- W (Im-3m), Ir solute substituting for W at the screw dislocation with Burgers vector 1/2⟨111⟩, dislocation with b = 1/2⟨111⟩ lying along ⟨111⟩, defect–image distance 8.2 Å along the line: GGA-PBEsol nearest-neighbor distance of Ir in the bulk 2.75 Å, q_Löwdin(Ir), bulk 0.31 e